DFT results

PBEsol+DMFT run on bcc molybdenum, -1.6% biaxial strain in the (110) plane finished: maximum long-time d-shell magnetic moment in the paramagnetic phase = 0.074 μB, largest instantaneous d-electron local moment = 1.742 μB, quasi-particle mass in units of the bare band mass = 1.097
PBEsol+DMFT run on Fe2CoPt2Ni (space group P4mm) finished: maximum long-time d-shell magnetic moment in the paramagnetic phase = 2.624 μB, largest instantaneous d-electron local moment = 2.842 μB